DFT results

Q: What does r2SCAN+rVV10 give for an isolated Cu adatom on Co(0001) covered with 0.25 ML of I (remark: not checked against measurements; the added element's arrangement is assumed)?
A: The hopping diffusion barrier E$_{hop}$ along the lowest-barrier direction is 0.466 eV.

Q: What does optB88-vdW//rev-vdW-DF2 give for O3 adsorbed on Ir(111) (remark: the same calculation in rev-vdW-DF2 missed its lab check; some starts fell apart, so it may be short-lived)?
A: The adsorption energy (negative values indicate binding) is -2.73 eV and the energy of formation from H$_{2}$O(g) and H$_{2}$(g) is 5.79 eV.

Task: estimate the ωB97M-V//ωB97X-D3(BJ) result for the unimolecular decomposition SeO$_{3}$⁻ → O + SeO$_{2}$⁻ in vacuum (remark: not checked against measurements).
Answer: D(0 K) 3.35 eV

Task: estimate the rev-vdW-DF2 result for the reaction Co(CO)3(NO)(g) + 3/2 Al(CH3)2Cl(g) → CoAl(s) + 1/2 AlCl3(g) + HCN(g) + 4 CO(g) + 2 H2(g) + CH4(g) (remark: this method missed its lab check, putting depositions too far uphill).
Answer: ΔE$_{rxn}$ (electronic) 2.68 eV, reaction free energy at 200 °C with each gas at 1 bar -1.33 eV, reaction free energy at 300 °C with each gas at 1 bar -2.04 eV and reaction free energy at 400 °C with each gas at 1 bar -2.75 eV

Task: estimate the B2GP-PLYP-D3(BJ)//ωB97X-D3(BJ) result for the gas-phase dissociative ionization e⁻ + Si(OMe)4 → Si(OMe)3 + OCH3⁺ (rearranged) + 2 e⁻ (remark: not checked against measurements).
Answer: thermochemical reaction threshold ΔE(0 K) 12.49 eV

Task: estimate the r2SCAN+rVV10//rev-vdW-DF2 result for Al(C2H5)2(MeCp) adsorbed on Al/Sc-terminated Al3Sc(111) (remark: the same calculation in rev-vdW-DF2 missed its lab check).
Answer: adsorption energy (negative values indicate binding) -1.65 eV and formation energy with Al(s), CH$_{4}$(g) and H$_{2}$(g) as reference states 8.59 eV

Task: estimate the r2SCAN-D4//ωB97X-D3(BJ) result for the electron-attachment-induced fragmentation of vapor-phase ZrF$_{3}$Cl into ZrF$_{3}$⁻ and neutral Cl (remark: not checked against measurements).
Answer: thermochemical reaction threshold ΔE(0 K) 4.29 eV

Q: What does ωB97X-D3(BJ) give for the reactant complex of the gas-phase reaction MoH2Cp2 + Si(OH)4 → MoH2(OSi(OH)3)Cp + CpH (singlet; second reactant: a molecular model of a silanol, in a model with no Si-H; surface modeled: silica)?
A: The d(Mo–C) for the bond broken by the reaction is 2.23 Å, the Mayer bond order of the Mo–C bond broken in the reaction is 2.46, the d(H–O) for the bond broken by the reaction is 0.98 Å, the Mayer bond order of the H–O bond broken in the reaction is 0.87, the Mo-O internuclear distance for the bond formed in going from reactants to products is 3.69 Å and the Mayer bond index of the Mo-O bond that the reaction creates is 0.00.

Task: estimate the a collision-limit estimate on CCSD(T)//PBE0-D3(BJ) result for the gas-phase reaction Ge(NH2)2(NMe2)2 → Ge(NH2)(NMe2)2 + NH2 (remark: not checked against measurements).
Answer: log10 of an upper bound on the high-pressure rate constant in s⁻¹ at 200 °C -21.3, log10 of an upper bound on the high-pressure rate constant in s⁻¹ at 300 °C -14.3 and log10 of an upper bound on the high-pressure rate constant in s⁻¹ at 400 °C -9.3

Q: What does DD-RSH-CAM give for N-site H in alpha-gallium mononitride?
A: The charge-state transition level (2+/0) referenced to the VBM is 2.71 eV and the charge-state transition level (2+/0) under the CBM is 0.92 eV.

Q: What does r2SCAN+rVV10 give for aniline adsorbed on hydroxylated bixbyite In2O3(111), with 3.4 bridging OH per nm² (coverage 0.56 per nm², intact) (remark: a bond of the surface opens)?
A: The net Bader charge of the adsorbate is 0.12 e and the VL shift upon adsorption is 0.01 eV.

Task: estimate the r2SCAN with semicore states result for an O atom (bonded to 1 In, 1 Ga and 1 Zn at 1.83 to 2.13 Å) in amorphous In-Ga-Zn oxide (In:Ga:Zn = 2:1:1) (defect-free, quenched sample 2) (remark: such values missed their lab check; a learned potential made the glass).
Answer: ¹⁷O quadrupole coupling constant (C_Q) 4.98 MHz

Task: estimate the r2SCAN+rVV10 result for the reaction Mo(CO)6 → Mo(CO)5* + CO on non-crystalline TiO$_{2}$ with 4.1 surface OH groups per square nanometer (simulation cell cross-section 1.46 nm²) (remark: not checked against measurements; one patch of a glass that a learned potential made).
Answer: ΔE$_{r}$ for forming the adsorbed products from the non-interacting reactants -0.02 eV, ΔE$_{rxn}$ (separated reactants → separated products) 0.21 eV and by-product desorption energy 0.23 eV

Task: estimate the optB88-vdW//rev-vdW-DF2 result for the loss of one H atom from adsorbed WHBr to the W(110) surface, leaving WBr* and H* (remark: the same calculation in rev-vdW-DF2 missed its lab check).
Answer: activation energy from the adsorbed reactant 0.62 eV

Q: What does LAK give for ZrRhSn in P-62c (r2SCAN structure)?
A: The ρ₀λ product along a (constant mean free path approximation) is 99.4 ×10⁻¹⁶ Ω m², the product of bulk resistivity and electron mean free path for current along c, with constant mean free path is 15.5 ×10⁻¹⁶ Ω m² and the ρ$_{0λ}$ from the directionally averaged conductivity in the constant-mean-free-path approximation is 35.4 ×10⁻¹⁶ Ω m².

Task: estimate the r2SCAN+rVV10 result for TiCl4 adsorbed on graphite(0001) (molecular adsorbate, areal density 0.77 nm⁻²).
Answer: net Bader charge of the adsorbate -0.07 e and adsorbate-induced work-function shift, Δφ 0.48 eV

Q: What does r2SCAN+rVV10 give for Si$_{2}$Cl$_{6}$ on Si(111) terminated by one H atom per surface Si atom (molecular adsorbate, areal density 0.87 nm⁻²)?
A: The net Bader charge of the adsorbate is -0.01 e and the VL shift upon adsorption is -0.04 eV.

Q: What does r2SCAN+rVV10//rev-vdW-DF2 give for the loss of one H atom from adsorbed PH$_{3}$ to the Ru(0001) surface, leaving PH$_{2}$* and H* (remark: not checked against measurements)?
A: The ΔE of reaction with adsorbates at infinite separation is -1.35 eV.

Task: estimate the hybrid DFT (HSE06) result for amorphous oxide of indium and silicon, metal atomic ratio 14:1 (remark: a learned potential made the glass; not checked against measurements).
Answer: share of the lowest empty state on In 47 %, share of the lowest empty state on Si 1 % and share of the lowest empty state on O 52 %

Task: estimate the DFT (r2SCAN) result for a Ga atom (bonded to 4 O; 2.76 Å from the defect) at interstitial H (charge +1; as a hydroxyl; nearest metals Ga at 2.2 Å, Ga at 2.3 Å, Ga at 2.6 Å, Ga at 2.8 Å and Ga at 3.4 Å) in non-crystalline Ga-Zn oxide of metal composition Ga:Zn = 2:1 (remark: not checked against measurements; a learned potential made the glass; without the cell's charged background, about 0.2 eV higher per unit of positive charge; with the core hole its sign may differ).
Answer: ΔE$_{B}$(Ga 1s, initial state) with respect to the pristine-film Ga average 0.04 eV and Ga 1s binding energy shift in the initial-state approximation, relative to the same atom without the defect -0.03 eV

Q: What does hybrid DFT (HSE06) give for Al-site Ga in wurtzite aluminium nitride (lowest-energy structure taken separately for each charge) (remark: not checked against measurements)?
A: The P$_{min}$ (q = 0), lowest principal value of the elastic dipole tensor P$_{ij}$ (P > 0 for expansion) is 2.3 eV, the middle principal value of the elastic dipole tensor P$_{ij}$ at q = 0 (positive = expands the crystal) is 2.3 eV and the largest eigenvalue of the defect force-dipole tensor at charge 0 (positive when the defect expands the lattice) is 3.2 eV.

Q: What does rev-vdW-DF2 give for nickel atom replacing molybdenum in a free-standing 2H-MoTe$_{2}$ monolayer (remark: such values missed their lab check)?
A: The charge-state transition level (2+/1+) referenced to the VBM is -0.44 eV, the charge-state transition level (2+/1+) under the CBM is 1.54 eV, the charge-state transition energy E(+2/+1) on the absolute vacuum scale is -5.52 eV, the charge-state transition level (1+/0) referenced to the VBM is 0.10 eV, the charge-state transition level (1+/0) under the CBM is 1.01 eV and the charge-state transition energy E(+1/0) on the absolute vacuum scale is -4.98 eV.

Q: What does HSE06 (partly with r2SCAN force constants) + T-matrix and Boltzmann transport give for the Si vacancy in 3C-carborundum (charge state +2, free-carrier scattering neglected, defect concentration 1 × 10²⁰ cm⁻³) (remark: the same calculation in r2SCAN missed its lab check on dopants that give free carriers; the defect's scattering is probably a little low; may not be converged in the phonon mesh; the change in the bonds probably reaches beyond the atoms calculated; rough, as its electronic state depends on the k-points; a lower structure may have been missed; this charge state may not be the stable one)?
A: The lattice thermal conductivity reduction at 300 K is 67 % and the increase in inverse thermal conductivity at 300 K is 3.7 m K/kW.

Q: What does r2SCAN ΔSCF on r2SCAN+rVV10 geometries give for an S atom (bonded to 2 C, and to Ru and Al of the surface) of intact adsorbed thiophene on bare RuAl(110) surface (coverage = 1.00/nm2) (remark: not checked against measurements; at best metastable, as a reacted form is lower)?
A: The core-level S 2p3/2 binding-energy shift (relative to S bonded to 2 C in gaseous thiophene, after adding the adsorbate-free surface's work function) is -1.99 eV, the initial-state part of the S 2p3/2 shift (relative to S bonded to 2 C in gaseous thiophene, after adding the adsorbate-free surface's work function) is 1.44 eV and the final-state (screening) part of the S 2p3/2 shift (relative to S bonded to 2 C in gaseous thiophene, after adding the adsorbate-free surface's work function) is -3.43 eV.